At the PET-MAD-S 1.6 (machine-learned potential) level, Ba1 Ga2 Sr1 [P-1, no. 2] (P-1 site ordering, fraction of unlike pairs = 67%) (remark: doubtful: the cells may differ in a second way, such as a distortion that only some of them made, so their differences needn't come from the stated change) shows a configurational energy (Cmcm ordering taken as zero) of -7.026 meV atom⁻¹.
At the DFT-PBEsol level, Ba3ScAlO6 [I4mm] shows a configurational energy (Cmcm ordering taken as zero) of 42.54 meV atom⁻¹.
At the SevenNet-l3i5 (machine-learned potential) level, Ag1 C1 N1 O1 [P-1, no. 2] (remark: doubtful: it includes the strain energy of another functional's geometry) shows a configurational energy (Cmcm ordering taken as zero) of 1.250 meV atom⁻¹.
According to rev-vdW-DF2, Ge1 P1 Zr3 [P-1, no. 2] (remark: doubtful: it includes the strain energy of another functional's geometry) has a configurational energy (Cmcm ordering taken as zero) of 106.2 meV atom⁻¹.